Calculated properties

At the r2SCAN+rVV10 level, Dy2AuBi4 (P-4m2) shows a formation enthalpy of -0.63 eV atom⁻¹. According to r2SCAN, Sr5V3O13 (P63/m) has a formation enthalpy of -3.03 eV atom⁻¹. According to r2SCAN+rVV10, MgIn2GeN4 (Pmn21) has a formation enthalpy of -0.46 eV atom⁻¹. According to HSE06, Ho3GaO6 (Cmc21) has a formation enthalpy of -3.32 eV atom⁻¹. At the r2SCAN level, GaV3O9 (C2/c) shows a formation enthalpy of -2.40 eV atom⁻¹. At the r2SCAN level, HgGeS (P21/m) shows a formation enthalpy of -0.12 eV atom⁻¹. At the r2SCAN+rVV10 level, AlSiCN (Pmn21) shows a formation enthalpy of -0.95 eV atom⁻¹. At the r2SCANh level, Cu16Mo7O28(SeO4) (I222) shows a formation enthalpy of -1.26 eV atom⁻¹. According to r2SCAN+rVV10, Sr3Ni2Ga9 (Immm) has a formation enthalpy of -0.44 eV atom⁻¹. According to r2SCAN, A15 Nb3Si (Pm-3n) has a formation enthalpy of -0.41 eV atom⁻¹. According to r2SCANh, Y27PN26 (Fm-3m) has a formation enthalpy of -1.93 eV atom⁻¹. According to r2SCAN, Sc3In5O12 (Ia-3d) has a formation enthalpy of -2.31 eV atom⁻¹. According to r2SCAN, Mo5B3 (I4/mcm) has a formation enthalpy of -0.37 eV atom⁻¹. According to r2SCAN, MnCoSi2 (P21) has a formation enthalpy of -0.36 eV atom⁻¹. According to r2SCAN, ScRhSb (F-43m) has a formation enthalpy of -1.05 eV atom⁻¹. At the r2SCAN+rVV10 level, Be3As2 (P42/nmc) (non-spin-polarized) shows a formation enthalpy of -0.17 eV atom⁻¹. At the r2SCAN+rVV10 level, Ag24PdP7Te32 (P1) shows a formation enthalpy of 0.03 eV atom⁻¹. At the r2SCAN level, SmZrF7 (P21) shows a formation enthalpy of -4.22 eV atom⁻¹. At the rev-vdW-DF2 level, Ne63Li (Fm-3m) shows a formation enthalpy of 0.00 eV atom⁻¹. According to r2SCAN, Sm3AuO6 (P-1) has a formation enthalpy of -2.92 eV atom⁻¹. At the r2SCAN+rVV10 level, Bi3InS6 (P21/m) shows a formation enthalpy of -0.49 eV atom⁻¹. At the r2SCAN level, Hf3Pb (I4/mmm) shows a formation enthalpy of -0.08 eV atom⁻¹. According to r2SCAN, Sr3Pt2Zn3 (Cmcm) has a formation enthalpy of -0.64 eV atom⁻¹. At the r2SCAN+rVV10 level, CrVO4-type InPO4 (Cmcm) shows a formation enthalpy of -2.30 eV atom⁻¹.